Calculated properties

DFT (r2SCAN) gives the oxygen-vacancy–hydrogen complex near the interface of o-Hf<sub>0.5</sub>Zr<sub>0.5</sub>O<sub>2</sub>(100) grown on a-Al<sub>2</sub>O<sub>3</sub> (depth in a-Al<sub>2</sub>O<sub>3</sub> = 0.0 Å, relative to interface 1) (remark: one site in one model; a metastable level in HSE06; the same calculation in HSE06 missed its lab check) a CTL (+1/0) relative to the o-Hf<sub>0.5</sub>Zr<sub>0.5</sub>O<sub>2</sub> VBM of 4.32 eV and a CTL (0/-1) relative to the o-Hf<sub>0.5</sub>Zr<sub>0.5</sub>O<sub>2</sub> VBM of 4.28 eV. hybrid DFT (HSE06) gives the oxygen-vacancy–hydrogen complex near the interface of o-Hf<sub>0.5</sub>Zr<sub>0.5</sub>O<sub>2</sub>(100) grown on a-SiO<sub>2</sub> (depth in a-SiO<sub>2</sub> = 5.7 Å, relative to interface 1) (remark: one site in one model; a metastable level; the passivant doesn't stay bonded at the defect; includes a wider rearrangement of the stack; its depth differs with its charge; this method missed its lab check) a CTL (+3/+2) relative to the o-Hf<sub>0.5</sub>Zr<sub>0.5</sub>O<sub>2</sub> VBM of 3.45 eV.